formula  system  method  remark  result
dissociative electron capture by gaseous ZrF$_{4}$(PH$_{3}$) to form the ZrF$_{4}$⁻ anion and neutral PH$_{3}$  -  CCSD(T)//ωB97X-D3(BJ)  not checked against measurements  thermodynamic threshold (T = 0 K) -0.16 eV
bare monoclinic ZrO2(-111)  C atom (in C12H10Co2O6; bonded to 3 C and Co) of reacted dicobalt hexacarbonyl tert-butylacetylene (rearranged), coverage 0.75 per nm²  r2SCAN ΔSCF on r2SCAN+rVV10 geometries  its lab check passed, but had no case like this; other products may be lower  BE(C 1s) relative to E$_{vac}$ of the surface prior to adsorption (single-line experimental calibration) 290.23 eV
reaction NiCp(NO)* → Ni(cyclo[CCHCHCHCH])(NO)* + H* on Ni/Si-terminated NiSi(111) precovered with 7.8 Ni per nm²  1.16 nm² cell  rev-vdW-DF2  this method missed its lab check on clean surfaces' barriers; it binds differently on the clean surface  transition-state energy relative to that on the clean surface, both referenced to the gas phase -1.40 eV
monoclinic gallia  iridium substitutional on gallium, charge +1, spin 1/2, on the Ga site with 6 O at a mean 2.00 Å, about Cs symmetry, nucleus: Ga with 6 O at 1.91 to 2.14 Å, 3.13 Å from the atom with the most spin, mean of 2 alike  PBEsol on HSE06 geometries  the isotropic part lacks core polarization  Fermi contact term for ⁶⁹Ga 31.5 MHz; ⁶⁹Ga anisotropic hyperfine parameter b (A∥ = a + 2b) 1.33 MHz